Relaxed structures from a DFT study of the reaction N-H* + N-B(NH2)2* → (N)2B(NH2)* + NH3 (condensation; following N-H* + BCl3 → N-BCl2* + HCl and then N-BCl2* + NH3 → N-BCl(NH2)* + HCl and then N-BCl(NH2)* + NH3 → N-B(NH2)2* + HCl; the grafted B is bonded to one NH of the surface) on β-Si3N4(0001) with 6.0 NH2 and 6.0 NH per nm²

They can include metastable forms, forms that only their symmetry keeps from distorting, and reference structures, such as a clean host or a free molecule. Many lattices were held, and may come from another functional. Learned potentials proposed many of the starting structures, and made any amorphous part.

A slab (1 B, 2 Cl, 44 H, 69 N and 45 Si atoms), relaxed in r2SCAN+rVV10 with the first 60 atoms held:
161
Lattice="13.1581 0 0 -6.5791 11.3953 0 0 0 22.5" pbc="T T F"
H 10.907 0.976 6
H 6.859 1.361 6
H 1.971 1.461 6
H 4.328 4.775 6
H 0.28 5.159 6
H 8.55 5.26 6
H -2.251 8.573 6
H 6.859 8.958 6
H 1.971 9.058 6
H 4.546 1.866 6.36
H -0.657 2.727 6.36
H 9.268 3.005 6.359
H -2.033 5.664 6.36
H 5.922 6.525 6.36
H 2.69 6.803 6.359
H 4.546 9.463 6.36
H -0.657 10.323 6.36
H -3.89 10.602 6.359
N 8.772 0 7.197
Si 10.487 0.212 7.197
Si 7.731 1.378 7.197
Si 1.52 2.207 7.197
N -0.203 2.392 7.197
N 4.609 2.426 7.197
N 8.752 2.779 7.197
N 2.193 3.798 7.197
Si 3.908 4.011 7.197
Si 1.152 5.177 7.197
Si 8.099 6.006 7.197
N -1.97 6.225 7.197
N 6.376 6.19 7.197
N 2.173 6.577 7.197
N -4.386 7.597 7.197
Si -2.672 7.809 7.197
Si 7.731 8.975 7.197
Si 1.52 9.804 7.197
N -0.203 9.989 7.197
N 4.609 10.023 7.197
N -4.406 10.375 7.197
N 4.386 0 8.649
N 10.985 1.02 8.649
N 1.97 1.372 8.649
N 6.782 1.406 8.649
Si 5.059 1.591 8.649
Si -1.152 2.42 8.649
Si 9.251 3.586 8.649
N -2.193 3.798 8.649
N 4.406 4.818 8.649
N 0.203 5.205 8.649
N 8.549 5.171 8.649
Si -1.52 5.39 8.649
Si 5.427 6.218 8.649
Si 2.672 7.384 8.649
N 4.386 7.597 8.649
N -2.173 8.617 8.649
N 1.97 8.969 8.649
N 6.782 9.003 8.649
Si 5.059 9.188 8.649
Si -1.152 10.017 8.649
Si -3.908 11.183 8.649
Si 10.492 0.202 10.103
Si 7.738 1.39 10.102
Si 1.505 2.208 10.102
N -0.22 2.392 10.095
N 4.616 2.413 10.094
N 8.761 2.791 10.094
N 2.192 3.799 10.129
Si 3.913 3.998 10.101
Si 1.158 5.188 10.102
Si 8.087 6.007 10.101
N -1.962 6.212 10.094
N 6.362 6.19 10.093
N 2.182 6.59 10.093
N -4.385 7.598 10.129
Si -2.665 7.797 10.102
Si 7.739 8.987 10.101
Si 1.504 9.803 10.102
N -0.22 9.988 10.095
N 4.615 10.009 10.096
N -4.401 10.391 10.094
N 2.192 11.393 10.131
Si 2.675 7.397 11.548
N 4.381 0.003 11.643
N 10.99 1.001 11.557
N 1.95 1.379 11.556
N 6.795 1.422 11.554
Si 5.076 1.588 11.555
Si -1.163 2.408 11.558
Si 9.246 3.602 11.556
N -2.193 3.798 11.647
N 4.411 4.801 11.553
N 0.216 5.226 11.558
N 8.533 5.176 11.554
Si -1.506 5.386 11.557
Si 5.42 6.203 11.554
N 4.39 7.597 11.646
N -2.169 8.601 11.556
N 1.944 8.967 11.565
N 6.796 9.017 11.556
Si 5.079 9.184 11.553
Si -1.171 10.009 11.552
Si -3.916 11.202 11.556
N -0.155 2.424 12.938
N 4.57 2.452 12.938
N 8.75 2.729 12.937
N 6.425 6.218 12.934
N -2.02 6.252 12.936
N 2.206 6.511 12.942
N -0.169 10.036 12.935
N 4.557 10.053 12.932
N -4.408 10.325 12.938
Si 10.476 0.234 13.025
Si 7.717 1.372 13.024
Si 1.539 2.21 13.021
Si 3.903 4.019 13.017
Si 1.145 5.157 13.019
Si 8.119 6.007 13.019
Si -2.682 7.826 13.021
Si 7.724 8.962 13.019
Si 1.519 9.839 13.002
N 8.77 0.006 13.172
N 2.197 3.8 13.174
N -4.387 7.598 13.18
H 4.16 1.82 13.627
H 9.503 2.685 13.626
H -0.498 3.095 13.628
H -2.436 5.62 13.622
H 3.011 6.366 13.561
H 6.08 6.891 13.62
H -3.651 10.28 13.622
H -0.509 10.721 13.614
H 4.27 9.419 13.672
H 1.876 7.869 14.104
N 10.91 1.129 14.428
N 6.725 1.283 14.427
N 2.108 1.383 14.424
N 4.331 4.943 14.409
N 0.147 5.109 14.425
N 8.681 5.178 14.424
N -2.241 8.729 14.424
N 1.925 8.862 14.397
N 6.723 8.895 14.429
H -0.525 5.859 14.529
H 1.798 0.432 14.568
H 11.886 1.346 14.572
H 6.067 2.027 14.609
H 8.371 4.227 14.569
H 5.306 5.154 14.568
H -1.261 8.937 14.561
H 6.121 9.686 14.615
H 10.459 0.817 15.279
H 7.194 0.966 15.265
H 2.06 1.921 15.28
H 3.85 4.707 15.266
H 0.662 4.972 15.286
H 8.647 5.714 15.281
H -2.674 8.417 15.283
H 7.216 8.619 15.269
B 2.127 9.032 15.746
Cl 2.172 10.613 16.57
Cl 2.37 7.618 16.807

A slab (1 B, 2 Cl, 44 H, 69 N and 45 Si atoms), relaxed in r2SCAN+rVV10 with the first 60 atoms held:
161
Lattice="13.1581 0 0 -6.5791 11.3953 0 0 0 25" pbc="T T F"
H 10.907 0.976 6
H 6.859 1.361 6
H 1.971 1.461 6
H 4.328 4.775 6
H 0.28 5.159 6
H 8.55 5.26 6
H -2.251 8.573 6
H 6.859 8.958 6
H 1.971 9.058 6
H 4.546 1.866 6.36
H -0.657 2.727 6.36
H 9.269 3.005 6.359
H -2.033 5.664 6.36
H 5.922 6.525 6.36
H 2.689 6.803 6.359
H 4.546 9.463 6.36
H -0.657 10.323 6.36
H -3.89 10.602 6.359
N 8.772 0 7.197
Si 10.487 0.212 7.197
Si 7.731 1.379 7.197
Si 1.52 2.207 7.197
N -0.203 2.392 7.197
N 4.609 2.426 7.197
N 8.752 2.779 7.197
N 2.193 3.798 7.197
Si 3.908 4.011 7.197
Si 1.152 5.177 7.197
Si 8.099 6.006 7.197
N -1.97 6.225 7.197
N 6.376 6.191 7.197
N 2.173 6.577 7.197
N -4.386 7.597 7.197
Si -2.672 7.809 7.197
Si 7.731 8.975 7.197
Si 1.52 9.804 7.197
N -0.203 9.989 7.197
N 4.609 10.023 7.197
N -4.406 10.375 7.197
N 4.386 0 8.649
N 10.985 1.02 8.649
N 1.97 1.372 8.649
N 6.783 1.406 8.649
Si 5.059 1.591 8.649
Si -1.152 2.42 8.649
Si 9.251 3.586 8.649
N -2.193 3.799 8.649
N 4.406 4.818 8.649
N 0.203 5.205 8.649
N 8.549 5.171 8.649
Si -1.52 5.389 8.649
Si 5.427 6.218 8.649
Si 2.672 7.384 8.649
N 4.386 7.597 8.649
N -2.173 8.617 8.649
N 1.97 8.969 8.649
N 6.782 9.003 8.649
Si 5.059 9.188 8.649
Si -1.152 10.017 8.649
Si -3.908 11.183 8.649
Si 10.492 0.201 10.102
Si 7.738 1.39 10.102
Si 1.505 2.208 10.102
N -0.22 2.392 10.095
N 4.617 2.413 10.093
N 8.761 2.791 10.094
N 2.192 3.799 10.131
Si 3.914 3.998 10.101
Si 1.158 5.188 10.102
Si 8.087 6.007 10.102
N -1.961 6.212 10.094
N 6.362 6.19 10.093
N 2.182 6.59 10.092
N -4.385 7.597 10.131
Si -2.664 7.797 10.102
Si 7.74 8.988 10.101
Si 1.504 9.803 10.101
N -0.22 9.987 10.095
N 4.616 10.009 10.095
N -4.4 10.39 10.094
N 2.192 11.392 10.133
Si 2.676 7.396 11.547
N 4.382 0.004 11.64
N 10.99 1 11.557
N 1.95 1.378 11.556
N 6.796 1.422 11.555
Si 5.077 1.588 11.555
Si -1.163 2.407 11.558
Si 9.246 3.602 11.556
N -2.193 3.798 11.645
N 4.412 4.8 11.554
N 0.216 5.226 11.557
N 8.532 5.175 11.555
Si -1.506 5.386 11.556
Si 5.421 6.202 11.554
N 4.391 7.596 11.644
N -2.168 8.6 11.556
N 1.944 8.966 11.564
N 6.797 9.017 11.556
Si 5.079 9.183 11.553
Si -1.171 10.009 11.552
Si -3.915 11.202 11.555
N -0.156 2.425 12.937
N 4.569 2.452 12.937
N 8.752 2.728 12.937
N 6.425 6.22 12.934
N -2.021 6.251 12.935
N 2.207 6.509 12.94
N -0.168 10.038 12.934
N 4.556 10.051 12.93
N -4.404 10.325 12.937
Si 10.476 0.232 13.025
Si 7.718 1.372 13.025
Si 1.538 2.21 13.021
Si 3.903 4.019 13.018
Si 1.144 5.156 13.019
Si 8.119 6.007 13.02
Si -2.682 7.825 13.022
Si 7.726 8.962 13.02
Si 1.519 9.838 13.002
N 8.771 0.005 13.174
N 2.197 3.8 13.177
N -4.387 7.598 13.183
H 4.159 1.819 13.626
H 9.505 2.684 13.625
H -0.498 3.097 13.627
H -2.436 5.618 13.62
H 3.012 6.365 13.56
H 6.079 6.892 13.619
H -3.646 10.278 13.62
H -0.507 10.724 13.612
H 4.274 9.418 13.672
H 1.868 7.867 14.101
N 10.911 1.125 14.428
N 6.725 1.285 14.426
N 2.103 1.381 14.424
N 4.332 4.942 14.41
N 0.146 5.111 14.423
N 8.679 5.176 14.425
N -2.239 8.728 14.424
N 1.921 8.858 14.395
N 6.723 8.902 14.429
H -0.525 5.861 14.527
H 1.798 0.427 14.56
H 11.887 1.344 14.571
H 6.067 2.029 14.606
H 8.37 4.225 14.569
H 5.307 5.152 14.57
H -1.259 8.939 14.56
H 6.128 9.7 14.609
H 10.462 0.813 15.28
H 7.193 0.969 15.267
H 2.048 1.915 15.282
H 3.851 4.703 15.267
H 0.661 4.974 15.285
H 8.642 5.712 15.282
H -2.67 8.414 15.283
H 7.216 8.63 15.27
B 2.107 9.023 15.747
Cl 2.166 10.603 16.572
Cl 2.311 7.603 16.808

A slab (1 B, 1 Cl, 46 H, 70 N and 45 Si atoms), relaxed in r2SCAN+rVV10 with the first 60 atoms held:
163
Lattice="13.1581 0 0 -6.5791 11.3953 0 0 0 25" pbc="T T F"
H 10.907 0.976 6
H 6.859 1.361 6
H 1.971 1.461 6
H 4.328 4.775 6
H 0.28 5.159 6
H 8.55 5.26 6
H -2.251 8.573 6
H 6.859 8.958 6
H 1.971 9.058 6
H 4.546 1.866 6.36
H -0.657 2.727 6.36
H 9.269 3.005 6.359
H -2.033 5.664 6.36
H 5.922 6.525 6.36
H 2.689 6.803 6.359
H 4.546 9.463 6.36
H -0.657 10.323 6.36
H -3.89 10.602 6.359
N 8.772 0 7.197
Si 10.487 0.212 7.197
Si 7.731 1.379 7.197
Si 1.52 2.207 7.197
N -0.203 2.392 7.197
N 4.609 2.426 7.197
N 8.752 2.779 7.197
N 2.193 3.798 7.197
Si 3.908 4.011 7.197
Si 1.152 5.177 7.197
Si 8.099 6.006 7.197
N -1.97 6.225 7.197
N 6.376 6.191 7.197
N 2.173 6.577 7.197
N -4.386 7.597 7.197
Si -2.672 7.809 7.197
Si 7.731 8.975 7.197
Si 1.52 9.804 7.197
N -0.203 9.989 7.197
N 4.609 10.023 7.197
N -4.406 10.375 7.197
N 4.386 0 8.649
N 10.985 1.02 8.649
N 1.97 1.372 8.649
N 6.783 1.406 8.649
Si 5.059 1.591 8.649
Si -1.152 2.42 8.649
Si 9.251 3.586 8.649
N -2.193 3.799 8.649
N 4.406 4.818 8.649
N 0.203 5.205 8.649
N 8.549 5.171 8.649
Si -1.52 5.389 8.649
Si 5.427 6.218 8.649
Si 2.672 7.384 8.649
N 4.386 7.597 8.649
N -2.173 8.617 8.649
N 1.97 8.969 8.649
N 6.782 9.003 8.649
Si 5.059 9.188 8.649
Si -1.152 10.017 8.649
Si -3.908 11.183 8.649
Si 10.494 0.201 10.104
Si 7.738 1.391 10.103
Si 1.505 2.208 10.102
N -0.22 2.391 10.094
N 4.619 2.413 10.093
N 8.761 2.791 10.095
N 2.193 3.798 10.132
Si 3.915 3.998 10.101
Si 1.158 5.189 10.102
Si 8.086 6.006 10.102
N -1.962 6.212 10.093
N 6.362 6.189 10.093
N 2.181 6.591 10.092
N -4.386 7.597 10.132
Si -2.665 7.798 10.102
Si 7.739 8.988 10.102
Si 1.505 9.803 10.103
N -0.219 9.989 10.093
N 4.617 10.01 10.095
N -4.4 10.39 10.094
N 2.193 11.394 10.14
Si 2.673 7.397 11.55
N 4.383 0.003 11.641
N 10.994 1 11.561
N 1.947 1.376 11.556
N 6.797 1.423 11.559
Si 5.076 1.588 11.555
Si -1.162 2.411 11.555
Si 9.247 3.601 11.557
N -2.193 3.799 11.644
N 4.414 4.798 11.554
N 0.216 5.225 11.556
N 8.531 5.173 11.556
Si -1.505 5.387 11.555
Si 5.42 6.202 11.554
N 4.39 7.594 11.641
N -2.168 8.6 11.555
N 1.946 8.968 11.562
N 6.796 9.02 11.556
Si 5.077 9.18 11.552
Si -1.169 10.009 11.551
Si -3.914 11.2 11.555
N -0.155 2.443 12.934
N 4.557 2.451 12.934
N 8.761 2.718 12.937
N 6.425 6.221 12.934
N -2.021 6.251 12.934
N 2.202 6.507 12.933
N -0.163 10.035 12.929
N 4.544 10.038 12.93
N -4.402 10.322 12.937
Si 10.481 0.225 13.025
Si 7.72 1.367 13.027
Si 1.539 2.213 13.019
Si 3.9 4.024 13.019
Si 1.146 5.16 13.017
Si 8.119 6.008 13.02
Si -2.68 7.826 13.02
Si 7.725 8.961 13.02
Si 1.524 9.815 13.016
N 8.772 0 13.208
N 2.196 3.8 13.18
N -4.386 7.599 13.184
H 4.134 1.818 13.615
H 9.507 2.686 13.633
H -0.479 3.144 13.604
H -2.436 5.618 13.62
H 2.99 6.4 13.577
H 6.081 6.896 13.618
H 4.199 9.398 13.64
H -3.642 10.274 13.618
H -0.512 10.705 13.615
H 1.838 7.896 14.247
N 10.969 1.11 14.426
N 6.701 1.311 14.414
N 2.097 1.376 14.421
H 11.942 1.397 14.422
N 4.335 4.938 14.413
N 0.144 5.108 14.421
N 8.678 5.174 14.424
N -2.233 8.727 14.423
N 1.954 8.895 14.419
N 6.718 8.897 14.424
H 1.793 0.42 14.547
H 6.018 2.046 14.534
H -0.524 5.86 14.527
H 8.362 4.224 14.565
H 5.309 5.158 14.568
H -1.25 8.921 14.561
H 6.081 9.666 14.578
H 10.745 0.646 15.298
H 7.088 1.002 15.294
H 2.029 1.904 15.282
H 3.858 4.7 15.272
H 0.656 4.962 15.283
H 8.632 5.709 15.281
H -2.664 8.406 15.281
H 7.205 8.654 15.277
H 2.266 11.351 15.586
B 2.194 9.259 15.755
N 2.344 10.576 16.226
Cl 2.349 7.94 16.984
H 2.489 10.801 17.193

A slab (1 B, 1 Cl, 46 H, 70 N and 45 Si atoms), relaxed in r2SCAN+rVV10 with the first 60 atoms held:
163
Lattice="13.1581 0 0 -6.5791 11.3953 0 0 0 25" pbc="T T F"
H 10.907 0.976 6
H 6.859 1.361 6
H 1.971 1.461 6
H 4.328 4.775 6
H 0.28 5.159 6
H 8.55 5.26 6
H -2.251 8.573 6
H 6.859 8.958 6
H 1.971 9.058 6
H 4.546 1.866 6.36
H -0.657 2.727 6.36
H 9.269 3.005 6.359
H -2.033 5.664 6.36
H 5.922 6.525 6.36
H 2.689 6.803 6.359
H 4.546 9.463 6.36
H -0.657 10.323 6.36
H -3.89 10.602 6.359
N 8.772 0 7.197
Si 10.487 0.212 7.197
Si 7.731 1.379 7.197
Si 1.52 2.207 7.197
N -0.203 2.392 7.197
N 4.609 2.426 7.197
N 8.752 2.779 7.197
N 2.193 3.798 7.197
Si 3.908 4.011 7.197
Si 1.152 5.177 7.197
Si 8.099 6.006 7.197
N -1.97 6.225 7.197
N 6.376 6.191 7.197
N 2.173 6.577 7.197
N -4.386 7.597 7.197
Si -2.672 7.809 7.197
Si 7.731 8.975 7.197
Si 1.52 9.804 7.197
N -0.203 9.989 7.197
N 4.609 10.023 7.197
N -4.406 10.375 7.197
N 4.386 0 8.649
N 10.985 1.02 8.649
N 1.97 1.372 8.649
N 6.783 1.406 8.649
Si 5.059 1.591 8.649
Si -1.152 2.42 8.649
Si 9.251 3.586 8.649
N -2.193 3.799 8.649
N 4.406 4.818 8.649
N 0.203 5.205 8.649
N 8.549 5.171 8.649
Si -1.52 5.389 8.649
Si 5.427 6.218 8.649
Si 2.672 7.384 8.649
N 4.386 7.597 8.649
N -2.173 8.617 8.649
N 1.97 8.969 8.649
N 6.782 9.003 8.649
Si 5.059 9.188 8.649
Si -1.152 10.017 8.649
Si -3.908 11.183 8.649
Si 10.493 0.201 10.102
Si 7.738 1.389 10.102
Si 1.504 2.209 10.101
N -0.221 2.391 10.095
N 4.618 2.412 10.095
N 8.759 2.792 10.095
N 2.193 3.799 10.131
Si 3.915 3.997 10.101
Si 1.159 5.189 10.102
Si 8.085 6.006 10.102
N -1.962 6.213 10.094
N 6.361 6.189 10.093
N 2.181 6.591 10.093
N 8.769 7.597 10.129
Si -2.669 7.796 10.1
Si 7.738 8.988 10.102
Si 1.51 9.804 10.101
N -0.217 9.988 10.096
N 4.618 10.01 10.095
N -4.401 10.39 10.094
N 2.194 11.394 10.127
Si -1.175 10.007 11.544
N 4.38 0.003 11.644
N 10.989 1 11.558
N 1.948 1.379 11.556
N 6.797 1.413 11.554
Si 5.08 1.587 11.556
Si -1.164 2.407 11.559
Si 9.245 3.603 11.556
N -2.194 3.798 11.646
N 4.413 4.799 11.555
N 0.217 5.224 11.557
N 8.534 5.179 11.556
Si -1.504 5.384 11.554
Si 5.419 6.203 11.555
Si 2.673 7.398 11.552
N 4.39 7.595 11.645
N -2.182 8.603 11.553
N 1.955 8.972 11.558
N 6.796 9.02 11.557
Si 5.076 9.183 11.554
Si -3.917 11.203 11.554
N -0.158 2.424 12.939
N 4.564 2.452 12.936
N 8.743 2.734 12.937
N 6.426 6.219 12.935
N -2.015 6.252 12.934
N 2.198 6.515 12.94
N -0.164 9.999 12.917
N 4.554 10.048 12.933
N -4.407 10.326 12.937
Si 10.471 0.229 13.023
Si 7.725 1.369 13.027
Si 1.536 2.213 13.02
Si 3.9 4.022 13.019
Si 1.146 5.161 13.02
Si 8.119 6.007 13.023
Si -2.684 7.82 13.015
Si 7.721 8.963 13.021
Si 1.527 9.816 13.011
N 2.196 3.8 13.179
N -4.387 7.603 13.185
N 2.184 11.392 13.158
H 4.16 1.825 13.632
H 9.485 2.697 13.637
H -0.496 3.102 13.625
H -2.434 5.62 13.619
H 2.99 6.401 13.58
H 6.08 6.892 13.62
H -3.666 10.322 13.636
H 4.219 9.414 13.653
H -0.667 10.295 13.743
H 1.904 7.932 14.297
N 10.905 1.12 14.43
N 2.098 1.379 14.428
N 4.334 4.937 14.414
N 0.146 5.1 14.424
N 8.685 5.183 14.428
N -2.209 8.689 14.446
N 1.953 8.94 14.441
N 6.721 8.898 14.428
H 11.884 1.347 14.548
N 6.876 1.477 14.526
H -0.532 5.842 14.536
H 1.748 0.442 14.574
H 6.236 2.263 14.566
H 8.384 4.231 14.585
H 5.306 5.161 14.57
H 6.084 9.665 14.596
H -1.231 8.618 14.704
H 6.369 0.663 14.853
H -2.779 8.444 15.247
H 10.501 0.755 15.285
H 2.034 1.926 15.277
H 3.858 4.697 15.273
H 0.654 4.947 15.286
H 8.657 5.725 15.282
H 7.193 8.621 15.278
H 8.37 0.076 15.675
B 2.12 9.365 15.775
N 2.074 10.687 16.249
Cl 2.431 8.079 17.017
H 2.131 10.886 17.232

A slab (1 B, 1 Cl, 46 H, 70 N and 45 Si atoms), relaxed in r2SCAN+rVV10 with the first 60 atoms held:
163
Lattice="13.1581 0 0 -6.5791 11.3953 0 0 0 25" pbc="T T F"
H 10.907 0.976 6
H 6.859 1.361 6
H 1.971 1.461 6
H 4.328 4.775 6
H 0.28 5.159 6
H 8.55 5.26 6
H -2.251 8.573 6
H 6.859 8.958 6
H 1.971 9.058 6
H 4.546 1.866 6.36
H -0.657 2.727 6.36
H 9.269 3.005 6.359
H -2.033 5.664 6.36
H 5.922 6.525 6.36
H 2.689 6.803 6.359
H 4.546 9.463 6.36
H -0.657 10.323 6.36
H -3.89 10.602 6.359
N 8.772 0 7.197
Si 10.487 0.212 7.197
Si 7.731 1.379 7.197
Si 1.52 2.207 7.197
N -0.203 2.392 7.197
N 4.609 2.426 7.197
N 8.752 2.779 7.197
N 2.193 3.798 7.197
Si 3.908 4.011 7.197
Si 1.152 5.177 7.197
Si 8.099 6.006 7.197
N -1.97 6.225 7.197
N 6.376 6.191 7.197
N 2.173 6.577 7.197
N -4.386 7.597 7.197
Si -2.672 7.809 7.197
Si 7.731 8.975 7.197
Si 1.52 9.804 7.197
N -0.203 9.989 7.197
N 4.609 10.023 7.197
N -4.406 10.375 7.197
N 4.386 0 8.649
N 10.985 1.02 8.649
N 1.97 1.372 8.649
N 6.783 1.406 8.649
Si 5.059 1.591 8.649
Si -1.152 2.42 8.649
Si 9.251 3.586 8.649
N -2.193 3.799 8.649
N 4.406 4.818 8.649
N 0.203 5.205 8.649
N 8.549 5.171 8.649
Si -1.52 5.389 8.649
Si 5.427 6.218 8.649
Si 2.672 7.384 8.649
N 4.386 7.597 8.649
N -2.173 8.617 8.649
N 1.97 8.969 8.649
N 6.782 9.003 8.649
Si 5.059 9.188 8.649
Si -1.152 10.017 8.649
Si -3.908 11.183 8.649
Si 10.492 0.2 10.099
Si 7.737 1.385 10.102
Si 1.505 2.208 10.102
N -0.22 2.391 10.095
N 4.62 2.413 10.095
N 8.758 2.79 10.096
N 2.194 3.798 10.13
Si 3.915 3.998 10.102
Si 1.16 5.188 10.101
Si 8.087 6.012 10.099
N -1.962 6.212 10.094
N 6.361 6.191 10.094
N 2.181 6.592 10.094
N -4.385 7.6 10.129
Si -2.664 7.799 10.102
Si 7.739 8.989 10.102
Si 1.506 9.803 10.102
N -0.219 9.987 10.092
N 4.62 10.01 10.097
N -4.399 10.391 10.095
N 2.193 11.392 10.126
Si 9.245 3.608 11.548
N 4.384 0.003 11.645
N 10.983 1.005 11.551
N 1.952 1.377 11.555
N 6.797 1.408 11.555
Si 5.08 1.589 11.558
Si -1.164 2.406 11.557
N 4.412 4.8 11.555
N 0.215 5.215 11.553
N 8.543 5.187 11.552
Si -1.503 5.385 11.553
Si 5.416 6.205 11.555
Si 2.669 7.4 11.554
N -2.167 8.601 11.555
N 1.953 8.974 11.56
N 6.798 9.015 11.558
Si 5.079 9.185 11.557
Si -1.165 10.01 11.552
Si -3.912 11.2 11.556
N -2.194 3.799 11.65
N 4.388 7.599 11.651
N -0.153 2.423 12.935
N 4.581 2.457 12.944
N 8.714 2.745 12.923
N 6.424 6.214 12.935
N -2.015 6.253 12.933
N 2.183 6.509 12.93
N -0.157 10.028 12.927
N 4.573 10.061 12.938
N -4.404 10.323 12.938
Si 10.474 0.231 13.02
Si 7.713 1.365 13.029
Si 1.541 2.206 13.02
Si 3.903 4.024 13.022
Si 1.144 5.151 13.015
Si 8.118 6.014 13.013
Si -2.674 7.828 13.021
Si 7.726 8.961 13.023
Si 1.535 9.825 13.015
N 8.773 0.011 13.164
N 2.198 3.794 13.178
N -4.379 7.598 13.184
H 4.169 1.824 13.631
H -0.489 3.093 13.628
H -2.376 5.615 13.64
H 2.952 6.437 13.601
H 6.083 6.891 13.62
H -3.647 10.283 13.623
H -0.511 10.683 13.625
H 9.227 3.033 13.746
H 4.242 9.428 13.663
H 1.702 7.928 14.263
N 2.103 1.377 14.425
N 4.325 4.942 14.419
N 0.144 5.095 14.426
N 8.636 5.174 14.447
N -2.225 8.722 14.427
N 1.947 8.905 14.419
N 6.729 8.883 14.432
N 10.997 0.935 14.511
H 11.995 1.121 14.529
N 6.767 1.289 14.458
H 1.797 0.424 14.567
H 5.295 5.17 14.583
H -0.478 5.883 14.557
H -1.241 8.911 14.566
H 6.094 9.647 14.617
H 6.077 1.992 14.671
H 8.082 4.368 14.712
H 10.531 1.78 14.817
H 8.724 5.794 15.243
H 7.202 0.882 15.275
H 2.054 1.915 15.28
H 3.839 4.709 15.274
H 0.675 4.936 15.275
H -2.655 8.407 15.288
H 7.219 8.609 15.274
H 3.171 11.103 15.717
B 2.181 9.222 15.775
N 2.671 10.429 16.292
Cl 1.81 7.913 16.987
H 2.872 10.505 17.274

A slab (1 B, 1 Cl, 46 H, 70 N and 45 Si atoms), relaxed in r2SCAN+rVV10 with the first 60 atoms held:
163
Lattice="13.1581 0 0 -6.5791 11.3953 0 0 0 25" pbc="T T F"
H 10.907 0.976 6
H 6.859 1.361 6
H 1.971 1.461 6
H 4.328 4.775 6
H 0.28 5.159 6
H 8.55 5.26 6
H -2.251 8.573 6
H 6.859 8.958 6
H 1.971 9.058 6
H 4.546 1.866 6.36
H -0.657 2.727 6.36
H 9.268 3.005 6.359
H -2.033 5.664 6.36
H 5.922 6.525 6.36
H 2.69 6.803 6.359
H 4.546 9.463 6.36
H -0.657 10.323 6.36
H -3.89 10.602 6.359
N 8.772 0 7.197
Si 10.487 0.212 7.197
Si 7.731 1.378 7.197
Si 1.52 2.207 7.197
N -0.203 2.392 7.197
N 4.609 2.426 7.197
N 8.752 2.779 7.197
N 2.193 3.798 7.197
Si 3.908 4.011 7.197
Si 1.152 5.177 7.197
Si 8.099 6.006 7.197
N -1.97 6.225 7.197
N 6.376 6.19 7.197
N 2.173 6.577 7.197
N -4.386 7.597 7.197
Si -2.672 7.809 7.197
Si 7.731 8.975 7.197
Si 1.52 9.804 7.197
N -0.203 9.989 7.197
N 4.609 10.023 7.197
N -4.406 10.375 7.197
N 4.386 0 8.649
N 10.985 1.02 8.649
N 1.97 1.372 8.649
N 6.782 1.406 8.649
Si 5.059 1.591 8.649
Si -1.152 2.42 8.649
Si 9.251 3.586 8.649
N -2.193 3.798 8.649
N 4.406 4.818 8.649
N 0.203 5.205 8.649
N 8.549 5.171 8.649
Si -1.52 5.39 8.649
Si 5.427 6.218 8.649
Si 2.672 7.384 8.649
N 4.386 7.597 8.649
N -2.173 8.617 8.649
N 1.97 8.969 8.649
N 6.782 9.003 8.649
Si 5.059 9.188 8.649
Si -1.152 10.017 8.649
Si -3.908 11.183 8.649
Si 10.494 0.201 10.104
Si 7.738 1.391 10.103
Si 1.505 2.208 10.102
N -0.22 2.391 10.094
N 4.618 2.413 10.094
N 8.761 2.791 10.095
N 2.192 3.798 10.131
Si 3.914 3.997 10.101
Si 1.158 5.189 10.102
Si 8.086 6.006 10.102
N -1.963 6.212 10.093
N 6.361 6.189 10.093
N 2.181 6.59 10.092
N -4.386 7.597 10.132
Si -2.665 7.798 10.102
Si 7.739 8.988 10.102
Si 1.505 9.803 10.103
N -0.219 9.989 10.093
N 4.617 10.01 10.095
N -4.4 10.39 10.094
N 2.193 11.394 10.139
N 4.383 0.003 11.641
N 10.994 1 11.562
N 1.947 1.376 11.556
N 6.797 1.422 11.558
Si 5.077 1.588 11.556
Si -1.163 2.412 11.555
Si 9.246 3.602 11.557
N -2.194 3.799 11.644
N 4.414 4.799 11.554
N 0.215 5.224 11.556
N 8.531 5.174 11.556
Si -1.506 5.387 11.555
Si 5.419 6.202 11.554
Si 2.673 7.397 11.55
N 4.389 7.594 11.641
N -2.168 8.6 11.555
N 1.946 8.969 11.562
N 6.796 9.019 11.557
Si 5.077 9.18 11.552
Si -1.169 10.008 11.551
Si -3.914 11.2 11.556
N -0.155 2.443 12.934
N 4.558 2.452 12.934
N 8.758 2.719 12.937
N 6.425 6.22 12.934
N -2.02 6.251 12.934
N 2.2 6.509 12.934
N -0.163 10.032 12.929
N 4.544 10.038 12.93
N -4.403 10.322 12.938
Si 10.481 0.225 13.025
Si 7.719 1.367 13.028
Si 1.539 2.213 13.019
Si 3.9 4.024 13.019
Si 1.146 5.161 13.017
Si 8.118 6.008 13.021
Si -2.68 7.826 13.021
Si 7.724 8.961 13.021
Si 1.524 9.815 13.016
N 8.771 0 13.206
N 2.195 3.801 13.18
N -4.386 7.599 13.184
H 4.137 1.819 13.616
H 9.502 2.69 13.635
H -0.478 3.145 13.603
H -2.433 5.618 13.621
H 2.989 6.402 13.579
H 6.081 6.895 13.618
H 4.2 9.398 13.641
H -3.644 10.275 13.619
H -0.514 10.701 13.615
H 1.836 7.9 14.26
N 10.97 1.11 14.425
N 6.705 1.309 14.416
N 2.097 1.377 14.421
H 11.942 1.398 14.417
N 4.335 4.938 14.414
N 0.146 5.108 14.422
N 8.677 5.174 14.425
N -2.234 8.726 14.425
N 1.953 8.9 14.424
N 6.719 8.895 14.425
H 1.791 0.422 14.548
H -0.519 5.862 14.536
H 6.023 2.041 14.553
H 8.358 4.226 14.571
H 5.31 5.153 14.569
H -1.251 8.915 14.568
H 6.082 9.665 14.583
H 10.75 0.647 15.299
H 7.074 0.956 15.287
H 2.028 1.906 15.281
H 3.86 4.693 15.272
H 0.658 4.953 15.282
H 8.638 5.713 15.281
H -2.672 8.409 15.28
H 7.205 8.646 15.276
H 2.27 11.369 15.569
B 2.169 9.278 15.76
N 2.313 10.6 16.22
Cl 2.295 7.974 17.008
H 2.451 10.833 17.187
